Calculated properties

O4SiSn (space group Cmmm) by PBE+D3 => volume 10.3 Å³/atom
CsI3 (space group Pnma), (010) surface, 13.6 Å film by LDA => ionization energy 5.89 eV
FeP2Sc3Y3 (space group Amm2) by GGA-PBEsol => energy of formation -0.75 eV/atom
IrRu3 (space group P-3m1) by GGA-PBEsol => density of states within about 0.4 eV of the Fermi level 0.838 states/eV per atom
Ge5N8Si (space group I-4) by GGA-PBE => energy of mixing from Ge3N4 and Si3N4 in the I-43d structure 3.767 meV/atom
Al2GaIn9Se9Te3 (space group P31m) by LDA (remark: doubtful: the gap is so narrow that the bands may be crossed or inverted) => calculated band gap 0.07 eV
1T-PtSe2 (space group P-3m1), sheet, 2 layers by GGA-PBE => electron affinity 4.57 eV
NZr (space group P63/mmc) by LDA => density of states within about 0.4 eV of the Fermi level 0.271 states/eV per atom
BaCs (space group Pm-3m) by GGA-PBEsol => density of states within about 0.4 eV of the Fermi level 1.692 states/eV per atom, energy of mixing from Ba and Cs in the Im-3m structure 244.6 meV/atom
O5Ta2 (space group Cmmm), (010) slab, film 13.1 angstroms in thickness by GGA-PBE => mean distance to the nearest neighbour 1.943 Å, distance between the film's outermost nuclei 11.11 Å, shortest distance between two atoms 1.894 Å
BiSbTe3, neutral Bi-on-Sb antisite in a sheet, 20-atom cell by LDA => ionization energy 5.39 eV
Ti2N2O (space group Cmc21) by HSE => calculated band gap 3.17 eV
NiPtTe2 (space group R3m), +1.5% biaxial strain in the (0001) plane by rev-vdW-DF2 => lattice constant a 3.939 Å, lattice constant c 19.34 Å
BN2Sb (space group R3m), (11-20) slab, film 4.3 angstroms in thickness by PBE+D3 (remark: doubtful: the cells may differ in a second way, such as a distortion that only some of them made, so their differences needn't come from the stated change) => electron affinity 3.56 eV
BaO12PbSr2Ti4 (space group P4/mmm) by r²SCAN => energy of formation -3.25 eV/atom
HfTiNbVO8 (space group Pm) by LDA => net moment 0.16 μB/atom
CsCl-type LaZn, point defect In_Zn, 1/16 substitution by LDA (remark: doubtful: it includes the strain energy of another functional's geometry) => substitution energy -0.46 eV
Co4NiSi10 (space group C2/m), neutral point defect Si_i, calculated in a cell of 45 atoms by GGA-PBE => largest shift of a host atom 2.056 Å
Al2As3Ga3Sb2 (space group R3m) by PET-OMat-S (machine-learned potential) => lowest optical phonon at the zone centre (negative if imaginary) 37.16 cm⁻¹
Sc4S3Se3, Cd substituting for Sc (next to 4 S and 2 Se) in a sheet, 1 in 8 by GGA-PBE => substitution energy 4.23 eV
beta-N4Si3, (0001) slab, film 7.3 angstroms in thickness by HSE => ionization energy 6.62 eV
Y2Sc2InN5 (space group I4mm), (110) surface, 7.0 Å film by GGA-PBE => ionization energy 3.19 eV
MnP2S6Sn (space group C2), atomically thin sheet, 2-layer-thick film by rev-vdW-DF2 => calculated band gap 1.00 eV
GeSi3 (space group R3m), (11-20) slab, hydrogen-terminated film, 9.7 Å thick by LDA => calculated band gap 0.93 eV
CSi4 (space group Cm), neutral point defect v_Si (site 1 of 8), 30-site supercell, μ_Si at the Si-rich limit by GGA-PBEsol => defect formation energy 0.19 eV
GaInPSb (space group R3m), point defect Pb_In, 1/7 substitution by WC (remark: doubtful: it includes the strain energy of another functional's geometry) => substitution energy 0.94 eV
Mo2SeTe7W2 (space group P3m1), neutral point defect v_W (next to 3 Se and 3 Te), 36-atom cell, chemical potentials of the pure elements by vdW-DF-C09 (remark: doubtful: it includes the strain energy of another functional's geometry) => defect formation energy 3.08 eV
S2Ti (space group P-3m1), atomically thin sheet, 3-layer-thick film by LDA => work function 6.10 eV
Ge3V (space group Pm-3n), point defect Si_Ge, 1/24 substitution by GGA-PBE => substitution energy -0.02 eV
MgO2Pb (space group P4mm), neutral point defect v_Mg (site 1 of 3), 24-atom cell, chemical potentials of the pure elements by PET-MAD-S 1.6 (machine-learned potential) (remark: doubtful: it includes the strain energy of another functional's geometry) => defect formation energy 7.51 eV
hcp Cu (space group P63/mmc), (0001) slab, film 10.3 angstroms in thickness by r²SCAN (remark: doubtful: it includes the strain energy of another functional's geometry) => surface energy 1.53 J/m2; vs experiment: Cu (Fm-3m): mean surface energy = 1.65 J/m²
Hf3N8Zr3 (space group Imm2), neutral point defect v_Hf (6-fold site), 28-atom cell, chemical potentials of the pure elements by MACE-MPA-0+D3(BJ) (machine-learned potential) => defect formation energy 10.08 eV